B₂Mo₂Ta (P4/mbm) by vdW-DF2 → near-Fermi-level density of states (DOS, window half-width ≈ 0.4 eV) 0.472 states/eV per atom
Mo₃Pt₅ (Cmmm) by PBEsol → near-Fermi-level density of states (DOS, window half-width ≈ 0.4 eV) 1.039 states/eV per atom
In₃Se₄ (R3̄m), Ir substituting for In (Ir_In) (6-fold site), 1 in 12 by optB86b-vdW → near-Fermi-level density of states (DOS, window half-width ≈ 0.4 eV) 0.228 states/eV per atom
Ag₃Ga₂ (R3̄) by HISS (remark: doubtful) → near-Fermi-level density of states (DOS, window half-width ≈ 0.4 eV) 0.201 states/eV per atom
RuO2 (Pa-3), Bi substituting for Ru, 25% Bi by LDA → near-Fermi-level density of states (DOS, window half-width ≈ 0.4 eV) 0.597 states/eV per atom
ordered Hf₀.₂Ti₀.₈C (I4/m) by optB88-vdW → near-Fermi-level density of states (DOS, window half-width ≈ 0.4 eV) 0.161 states/eV per atom
Ge₂Ir₂Sr (I4/mmm), Pt substituting for Ir (Pt_Ir), 1 in 10 by optB88-vdW → near-Fermi-level density of states (DOS, window half-width ≈ 0.4 eV) 0.298 states/eV per atom
Pd₂Se₃SnTe₃ (Cm), neutral H interstitial (Hᵢ), 27-atom cell by PBEsol → near-Fermi-level density of states (DOS, window half-width ≈ 0.4 eV) 0.447 states/eV per atom